First-principles data

At the LDA level, Ga2 Mn1 Pt3 (P-3m1) (remark: not the ground state) shows a density of states within about 0.2 eV of the Fermi level of 0.453 states/eV per atom, a spin polarisation near the Fermi level of -31.16 % and a largest spin moment on one atom of 3.368 μB. According to HSE12s, Bi4 Hg1 Pb2 Zn1 (I-4) (keeping the HgZnSn2Bi4 lattice) has a density of states within about 0.2 eV of the Fermi level of 0.120 states/eV per atom. According to LDA, Fe1 Re2 Sn3 (Cmmm) has a density of states within about 0.2 eV of the Fermi level of 0.770 states/eV per atom, a spin polarisation near the Fermi level of -39.57 % and a largest spin moment on one atom of 1.818 μB. At the PBEsol level, Ir2 Pt1 (P-3m1) shows a density of states within about 0.2 eV of the Fermi level of 1.132 states/eV per atom, a mean Fermi velocity of 4.883 10⁵ m/s, a Drude plasma energy (mean over directions) of 8.452 eV, a Drude plasma energy (in the basal plane) of 8.717 eV, a Drude plasma energy (along c) of 7.894 eV and a resistivity times mean free path, ρλ (mean over directions) of 4.477 10⁻¹⁶ Ω m². According to r2SCAN, F1 Mn1 Se1 (P3m1) (+1.5% shear deformation between [11-20] and [1-100]) has a density of states within about 0.2 eV of the Fermi level of 0.326 states/eV per atom, a mean Fermi velocity of 3.193 10⁵ m/s, a spin polarisation near the Fermi level of 99.99 % and a largest spin moment on one atom of 3.980 μB. At the AM05 level, Co1 Ga1 Hf1 Os1 (F-43m) (keeping the HfFeCoGa lattice) shows a density of states within about 0.2 eV of the Fermi level of 0.209 states/eV per atom, a mean Fermi velocity of 2.623 10⁵ m/s and a largest spin moment on one atom of 0.000 μB. At the r2SCAN level, rock-salt ZrC (under biaxial strain of +3% in the (110) plane, other dimensions fixed) shows a density of states within about 0.2 eV of the Fermi level of 0.135 states/eV per atom, an energy relative to the unstrained cell of 39.38 meV/atom and a mean in-plane stress, positive in tension of 15.02 GPa. According to r2SCAN, ZrAgZnIn (P4mm) has a density of states within about 0.2 eV of the Fermi level of 0.447 states/eV per atom and a mean Fermi velocity of 5.549 10⁵ m/s. At the AM05 level, Al2 Ga2 N3 Sb1 (Cmm2) shows a density of states within about 0.2 eV of the Fermi level of 0.322 states/eV per atom. At the LDA+SOC level, Ge3 Te4 (R-3m) (remark: doubtful) shows a density of states within about 0.2 eV of the Fermi level of 0.529 states/eV per atom. According to BEEF-vdW, C2 Ge3 Sn3 (R3m) has a density of states within about 0.2 eV of the Fermi level of 0.206 states/eV per atom. At the HSE06 level, CaPdZnGe (R3m) shows a density of states within about 0.2 eV of the Fermi level of 0.368 states/eV per atom and a mean Fermi velocity of 6.814 10⁵ m/s. According to revTPSS, Au1 Sr1 Zn1 (Imma) (keeping the SrRhZn lattice) has a density of states within about 0.2 eV of the Fermi level of 0.557 states/eV per atom. According to rVV10, Pd1 Sn1 Te4 (C2/m) (keeping the PdSnSe4 lattice) has a density of states within about 0.2 eV of the Fermi level of 0.500 states/eV per atom. At the vdW-DF2 level, VMoN (P4/nmm) shows a density of states within about 0.2 eV of the Fermi level of 0.686 states/eV per atom. According to LDA, MoCo (P4/mmm) (-2% biaxial strain in the (001) plane) has a density of states within about 0.2 eV of the Fermi level of 0.596 states/eV per atom, a mean Fermi velocity of 5.851 10⁵ m/s, an energy relative to the unstrained cell of 16.04 meV/atom and a mean in-plane stress, positive in tension of -10.99 GPa.